Simulation summary

According to G0W0@HSE06 with spin-orbit coupling, SnBi2Se4 (space group No. 166) (start: HSE06) has a G₀W₀ margin of the topological class of 0.06 eV and a signed inversion gap at the G0W0 level (negative when bands are inverted) of 0.06 eV.
According to G0W0@HSE06 with spin-orbit coupling, scandium(III) telluride (space group No. 12) (start: HSE06) has a G₀W₀ margin of the topological class of 0.69 eV and a signed inversion gap at the G0W0 level (negative when bands are inverted) of 0.69 eV.